Simulation summary

formula, symmetry, system, theory, result, measured
1T-tin disulfide, -, "two-dimensional structure, 3-layer", PBE0@PBE, "theoretical direct gap Eg,dir 3.077 eV", "bulk SnS2 (CdI2 type, P-3m1): smallest direct gap 2.88 eV (single crystal, forbidden direct transitions, optical absorption)"
tetragonal Co2HfSi2 (100) surface, "I4/mmm, #139", film thickness 5.5 Å, DFT (r2SCAN), DOS near EF (about ±0.2 eV) 0.945 states/eV per atom, -
Nb2O5, Pmmn, "(010) surface, 19.5 Å film", HSE06@PBE, theoretical bandgap 3.16 eV, bulk Nb2O5 (amorphous): band gap 3.4 eV
rhombohedral antimony telluride (Sb2Te3), "R-3m, #166", -, MACE-MPA-0+D3(BJ) (machine-learned potential), formation energy -0.14 eV per atom, "formation enthalpy -56.5 kJ/mol (rhombohedral, 298 K)"